DFT results

CdHg2SSe2 [Cmc2_1, No. 36]
functional: r2SCAN+rVV10
average QTAIM atomic volume of Hg: 26.6 Å^3
average QTAIM atomic volume of Cd: 21.6 Å^3
average QTAIM atomic volume of Se: 31.4 Å^3
average QTAIM atomic volume of S: 28.2 Å^3